Computed values

beta-TaNO(001) slab [P2₁/c], 5.1 Å thick film by PBE -> surface energy 1.37 J/m2
monoclinic IrPt(100) slab [C2/m], 13.5 Å thick film by PBE -> surface energy 1.83 J/m2
tetragonal copper aluminum ditelluride(110) slab [I4̄2d], 4.3 Å thick film by revPBE (remark: doubtful: it includes the strain energy of another functional's geometry) -> surface energy 0.22 J/m2
TiPdSi2 [P21/m], (010) surface, 3.5 Å film by PW91 (remark: doubtful: it includes the strain energy of another functional's geometry) -> surface energy 1.38 J/m2